Calculated properties

crystal	space group	system	method	result
PbSi3C2Ge2	P3m1	-	PBEsol	near-Fermi-level density of states (DOS, window half-width ≈ 0.2 eV) 0.174 states/eV per atom
PbRuO2Se	P4/mmm	at 15 GPa	PBEsol	near-Fermi-level density of states (DOS, window half-width ≈ 0.2 eV) 0.692 states/eV per atom
CuZnCl4	P-4m2	-	PBE+D3	near-Fermi-level density of states (DOS, window half-width ≈ 0.2 eV) 0.451 states/eV per atom; spin polarization around the Fermi energy -93.75 %; largest single-site spin moment (m_max) 0.482 μ_B
TlSe	P63/mmc	(0001) in-plane biaxial strain of +1%	PBEsol	near-Fermi-level density of states (DOS, window half-width ≈ 0.2 eV) 0.525 states/eV per atom; ⟨v_F⟩ 5.564 10⁵ m/s